According to MS2, AgCu2PSe4 (I-42m) has a calculated band gap of 0.53 eV.
According to LDA (VWN), Cs4Ag2PBi (Amm2, #38) has a calculated band gap of 0.74 eV.
At the r2SCAN+rVV10 level, HfZr2VN4 (C2, #5) (ferromagnetic (110) planes stacked antiferromagnetically) shows a calculated band gap of 0.00 eV.
According to DFT-PBEsol, Au2In3Bi2 (Fmm2, #42) has a calculated band gap of 0.00 eV.
According to DFT-HSE06, Ba6Pd5O15 (R32, #155) (remark: doubtful: a missing or small moment may come from starting with too little spin, or none) has a calculated band gap of 0.00 eV.
At the r2SCAN0 level, C4H10N4O2 (P-1, #2) (P = 4 GPa) shows a calculated band gap of 7.44 eV.
At the DFT-HSE06 level, BaNiO3 (P63mc) (+2.25% biaxial strain in the (0001) plane) shows a calculated band gap of 3.14 eV.
According to DSH, LiLa2AgO2Se2 (P-4m2) has a calculated band gap of 3.44 eV.
According to DFT-HSE06, Ti3CrCN (Amm2, #38) (uud spin arrangement) has a calculated band gap of 0.00 eV.
According to DFT (LDA), Lu3ScSb4 (Pm-3m, #221) (uniaxial strain ε = -1.5% along [111]) has a calculated band gap of 0.00 eV.
At the r2SCAN+rVV10 level, LiCuIn2Se2S2 (C2) shows a calculated band gap of 1.00 eV.
According to r2SCAN+D3(BJ), 6R-TaS2 (R3m, #160) (uniaxial strain ε = -0.8% along [1-100]) has a calculated band gap of 0.00 eV.
At the HSE12 level, Y2Ni4In3 (P-3m1, #164) (with the lattice vectors of Y2Pd4In3) shows a calculated band gap of 0.00 eV.
According to HSE12, PtNi3Si2 (P-6m2, #187) (P = 3 GPa) has a calculated band gap of 0.00 eV.
According to DFT-r2SCAN, Co6NiGe4 (P3m1, #156) has a calculated band gap of 0.00 eV.
At the HSE06@PBE level, Na2SeO4 (Cmcm, #63) (with the lattice vectors of Na2SO4) shows a calculated band gap of 5.57 eV.